According to r²SCAN, an O vacancy near the interface of amorphous Al2O3 on amorphous In3GaZn2O8 (1.4 Å into the amorphous In3GaZn2O8 from interface 2, at a site bonded to 1 Ga + 2 In + 1 Zn, Fermi level at the VBM of amorphous In3GaZn2O8, against O2 molecules) (remark: one site in one model; not converged with the cell's size; not checked against measurements) has a ΔEf, charge state +1 of 2.99 eV and a ΔEf, charge state 0 of 4.04 eV.
At the LAK on r²SCAN geometries level, a Zn atom (neighbours O at 1.90, 1.96 and 1.96 Å; nearest metal Zn at 2.69 Å; 2.03 Å from the defect) at an O vacancy (charge +1; the missing O was bonded to 4 Zn; nearest metals Zn at 1.8 Å, Zn at 1.9 Å, Zn at 2.0 Å, Zn at 2.5 Å and Zn at 3.2 Å) in amorphous In-Zn-O with In:Zn = 1:5 (remark: a learned potential made the glass; this form is never the stable one in HSE06) shows a s-like net spin within the atom's PAW radius of 0.020 electrons, a spin-up minus spin-down p occupancy of the atom's PAW sphere of 0.029 electrons and a local d spin magnetization in the PAW sphere of 0.009 electrons.
According to transition-state theory on r²SCAN+rVV10, (cyclopentadienyl)trimethoxohafnium adsorbed on a full inhibitor layer of bis(dimethylamino)dimethylsilane (bound by SiMe2(NMe2)2 → SiC4H12N* + C2H6N*; 1.3 per nm²) on clean W(110) surface (1.48 nm² cell, gas at 10 Pa) (remark: not checked against measurements; with estimated vibrations) has a log10 of the equilibrium fractional coverage of the molecular (non-dissociated) precursor state at 250 °C, ignoring its reactions of -9.0.
At the PBE0-D3(BJ)//ωB97X-D3(BJ) level, gaseous BiCl2 (name: bismuth dichloride) (remark: not checked against measurements) shows a VIE of 8.41 eV, an adiabatic ionization energy (AIE) of 8.34 eV, a vertical EA of 1.92 eV, an adiabatic EA of 2.37 eV and an anion VDE of 3.39 eV.
According to r²SCAN with HSE06 band edges, a Bi(Ga) center in CuAu-I GaAlAs2 (an ordered alloy) has a zero-phonon energy for electron capture at a centre of charge +1 of 1.03 eV, a reorganization energy for electron capture by the q = +1 defect of 0.14 eV, a mean phonon energy ħω for electron capture at q = +1 of 32 meV, a lower bound on the HR factor for electron capture at charge +1 of 4.4, a classical nonradiative multiphonon (NMP) barrier for electron capture in charge state +1 of 1.35 eV and a photoluminescence linewidth at room temperature for recombination of a conduction-band electron with the defect in charge state +1 of 0.22 eV.
According to rev-vdW-DF2, CH2CC* dissociation into CH2C* and C* on the Ru/Si-terminated (110) surface of CsCl-type RuSi (remark: this method missed its lab check) has an activation barrier relative to the adsorbed reactant of 1.48 eV.
At the RPBE + transition-state theory with r²SCAN vibrations level, Mo3Al (Pm-3n) (stoichiometric crystal) (remark: the same calculation in r2SCAN missed its lab check on diffusion in compounds; a lower path may exist) shows an Ea of the formula-unit net-transport diffusivity (not tracer) at 300 °C of 6.65 eV, a base-10 logarithm of the diffusion coefficient for net transport of the compound as whole formula units, non-tracer, in cm²/s, at 100 °C of -86.4, a base-10 logarithm of the diffusion coefficient for net transport of the compound as whole formula units, non-tracer, in cm²/s, at 300 °C of -55.1 and a base-10 logarithm of the diffusion coefficient for net transport of the compound as whole formula units, non-tracer, in cm²/s, at 400 °C of -46.4.
At the GGA-PBEsol level, the band of the antisymmetric deformation of CH3 bonded to Si (6 modes per cell) at the reacting site after the step O-H* + SiMe3(NMe2) → O-SiMe3* + HNMe2 on Ge(100)-(2×1) with 0.5 ML OH and 0.5 ML H (one of each on every dimer, OH all on one side of the row) (1.3 nm² cell) (remark: not checked against measurements; the product may have lower forms; rough, from few k-points) shows a total in-plane IR intensity per cell (both components added) of 31 km/mol.
At the rev-vdW-DF2//r²SCAN+rVV10 level, the reaction Ga* + F* + HBr(g) → GaBr* + HF(g) at a top Ga atom (originally bonded to 3 F and 2 O) on fluorinated β-Ga2O3(010), with 11.6 F per nm² (1.37 nm² cell) (remark: not checked against measurements; the surface is metastable, as it has a lower form) shows a reaction energy ΔE for taking up the ligand of -0.59 eV.
At the r²SCAN+rVV10 level, an isolated Rh adatom on Rh(111) with 0.25 ML of Pt substituted into the surface layer (remark: this method missed its lab check on metal adatoms; functionals disagree on its spin; the slab's magnetism may be an artefact; the added element's arrangement is assumed) shows an adsorption energy relative to the free atom (negative = bound) of -4.095 eV.
At the HSE level, Ge on Sn's site in free-standing monolayer 1T-SnSe2 (remark: depends on the cell's size; the defect holds the carrier little better than the perfect sheet does; one charge is never the lowest in HSE06 (negative U); such values missed their lab check) shows a (+/0) charge transition level above the VBM of -0.15 eV, a (+/0) charge transition level below the CBM of 1.68 eV and a (+1/0) charge transition level relative to the vacuum level of -6.73 eV.
At the ωB97M-V with measured sublimation enthalpies and rev-vdW-DF2's formation energy of the solid level, the reaction TiBr4(g) + 7/3 [AlI3]2(g) + 7/2 H2(g) → TiAl(s) + 1/6 AlBr3(g) + 7/2 AlBrI2(g) + 7 HI(g) (remark: this method missed its lab check) shows a ΔHr at 298 K of 7.70 eV.
According to r²SCAN, a Si vacancy near the interface of SiO2 on Si(001) (model 3) (2.0 Å into the Si from interface 2, at a site bonded to 4 Si) (remark: one site in one model; one charge is only metastable; the defect moves or rebonds away from this site; includes a wider rearrangement of the stack; not converged with the cell's size; the same calculation in HSE06 missed its lab check) has a defect level (+1/0) above EV of silicon of -1.54 eV, a defect level (0/-1) above EV of silicon of 1.14 eV, a defect level (0/-2) above EV of silicon of 1.16 eV and a defect level (-1/-2) above EV of silicon of 1.19 eV.
At the ωB97X-D3(BJ) level, gaseous Rh(EtCp)(chd) (chd: 1,3-cyclohexadiene) shows an electric dipole magnitude of 0.20 D.
At the transition-state theory with Eckart tunneling on ωB97M-V//ωB97X-D3(BJ) level, the gas-phase reaction HCl + cyclo[OSiH2OSiH2OSiH2] → HOSiH2OSiH2OSiH2Cl (second reactant: a molecular model of a siloxane ring of three Si; surface modeled: silica) (remark: not checked against measurements; part of the path wasn't followed, so the barrier may be higher) shows a log10 of the per-collision reaction probability at 100 °C in the high-pressure limit of -15.2, a log10 of the per-collision reaction probability at 200 °C in the high-pressure limit of -12.7, a log10 of the per-collision reaction probability at 300 °C in the high-pressure limit of -11.0 and a log10 of the per-collision reaction probability at 400 °C in the high-pressure limit of -9.8.
According to HSE06 ΔSCF on r²SCAN geometries, an O atom (neighbours Zn at 1.94 Å (which has 4 O), Zn at 1.96 Å (3 O), Zn at 2.16 Å (5 O), In at 2.27 Å (6 O); 2.52 Å from the defect) at an O vacancy (charge +2; the missing O was bonded to 1 In and 3 Zn; nearest metals Zn at 2.1 Å, In at 2.2 Å, Zn at 2.3 Å, Zn at 2.4 Å and In at 3.4 Å) in amorphous In-Zn oxide (In:Zn = 1:3) (remark: not checked against measurements; a learned potential made the glass; includes a lasting rearrangement of the glass; without the cell's charged background, about 0.2 eV higher per unit of positive charge) has a ΔBE(O 1s) relative to the O mean in the defect-free film of 0.08 eV.